DFT results

According to HISS, titanium on the hafnium site paired with an oxygen vacancy defect (Ti_Hf–Vac_O) in monoclinic hafnium oxide (on the O site with 3 Hf neighbours at a mean 2.08 Å, net spin 1 μB at charge +1 and 2 μB at charge 0) (remark: such values missed their lab check) has a classical (Franck-Condon) emission energy for radiative electron capture at charge +1 of 0.62 eV and a vertical optical transition energy for electron ionization at q = 0 of 3.02 eV.

According to HISS, tungsten on the hafnium site paired with a hydrogen interstitial (W_Hf–H_i) in HZO (HfZrO4) (space group Pc, No. 7) (net spin 2 μB at charge +1 and 1 μB at charge 0, in a metastable form at charge 0) (remark: the host also self-traps holes; such values missed their lab check) has a vertical photoluminescence energy for hole capture at charge 0 of 4.31 eV.